Computed values

With DFT (PBE), we obtain for the (010) surface of IrMoO5 (Amm2) (7.9 Å film) a density of electronic states g(E) within roughly 0.2 eV on either side of the Fermi level of 0.335 states/eV per atom.